{"formula": "MoWFe2Ga4Ge4", "sg": "I-42m", "xc": "DFT-LDA", "DOS near EF (about ±0.4 eV) [states/eV per atom]": 0.734, "spin polarisation near the Fermi level [%]": -20.74, "largest atomic spin magnetic moment [Bohr magnetons]": 1.462}
{"formula": "AsPd3", "sg": "I-4, #82", "xc": "rSCAN", "DOS near EF (about ±0.4 eV) [states/eV per atom]": 0.414}
{"formula": "PtS8W3", "sg": "P-6m2, #187", "xc": "r2SCAN+rVV10", "DOS near EF (about ±0.4 eV) [states/eV per atom]": 0.227}
{"formula": "Mo2N3W", "sg": "P-3m1, #164", "xc": "DFT (PBEsol)", "DOS near EF (about ±0.4 eV) [states/eV per atom]": 0.459, "total energy with respect to the P-6m2-ordered phase [meV per atom]": -1.967}
{"formula": "In6BP5As2", "sg": "I4mm", "xc": "r2SCAN meta-GGA", "DOS near EF (about ±0.4 eV) [states/eV per atom]": 0.325}
{"formula": "Ge3Sc2Te6", "sg": "R3m, #160", "case": "under biaxial strain of -1% in the (0001) plane", "xc": "rev-vdW-DF2", "DOS near EF (about ±0.4 eV) [states/eV per atom]": 0.231, "total energy per atom referenced to zero strain [meV per atom]": 1.387, "average in-plane stress (tensile positive) [GPa]": -0.807}
{"formula": "AlC6Ta8Ti", "sg": "P-6m2, #187", "case": "[11-20] axis strained uniaxially by -3%", "xc": "DFT (PBE)", "remark": "doubtful: the cells may differ in a second way, such as a distortion that only some of them made, so their differences needn't come from the stated change", "DOS near EF (about ±0.4 eV) [states/eV per atom]": 0.425, "spin polarisation near the Fermi level [%]": 4.42, "largest atomic spin magnetic moment [Bohr magnetons]": 0.356, "total energy per atom referenced to zero strain [meV per atom]": 13.09}
{"formula": "NbO4V", "sg": "P-421m, #113", "case": "treated as non-magnetic", "xc": "AM05", "remark": "doubtful", "DOS near EF (about ±0.4 eV) [states/eV per atom]": 0.748}